DFT results

Ir6Sn5B2 in P-62m, at the r2SCAN equilibrium geometry
functional: r2SCAN+SOC + Boltzmann transport with a constant relaxation time
remark: the same calculation in r2SCAN missed its lab check on Hall coefficients for a constant mean free path
low-field Hall coefficient R_0 for H ∥ a at T = 295 K: 10.5 ×10⁻¹⁰ m³/C
ordinary Hall resistivity per unit field ρ_H/B at 295 K for weak B along c (negative for electron-like conduction): -0.062 ×10⁻¹⁰ m³/C
ordinary Hall coefficient R_0 in the weak-field limit at 295 K, averaged over directions (negative for electron-like carriers): 7.01 ×10⁻¹⁰ m³/C

MAX-phase Ti2GaN, at the r2SCAN equilibrium geometry
functional: r2SCAN+SOC + Boltzmann transport with a constant relaxation time
remark: the same calculation in r2SCAN missed its lab check on Hall coefficients for a constant mean free path
low-field Hall coefficient R_0 for H ∥ a at T = 295 K: -5.49 ×10⁻¹⁰ m³/C
ordinary Hall resistivity per unit field ρ_H/B at 295 K for weak B along c (negative for electron-like conduction): -3.76 ×10⁻¹⁰ m³/C
ordinary Hall coefficient R_0 in the weak-field limit at 295 K, averaged over directions (negative for electron-like carriers): -4.91 ×10⁻¹⁰ m³/C